Simulation summary

compound	system	theory	remark	activation barrier (from the adsorbed state) [eV]	transition-state energy (relative to the separated reactants) [eV]	reverse barrier (from the adsorbed products) [eV]	overall barrier (largest rise from any state to a later one, desorption included) [eV]
amorphous SiO2 slab with an areal density of 4.1 OH per nm²	etch step (*O)2Si(OH)2 + HF(g) + NH3(g) → (*O)2SiF(OH) + H2O(g) + NH3(g) (HF replacing OH, with NH3 as the proton's relay), one Si at the site coordinated before the step to O at 1.60, 1.63, 1.64 and 1.64 Å, 1.45 nm² simulation cell	RPBE//r2SCAN+rVV10	r2SCAN+rVV10 missed its lab check on barriers; one patch of a glass that a learned potential made; one site of one small amorphous model; the surface is metastable, as it has a lower form	1.19	-0.01	0.17	1.19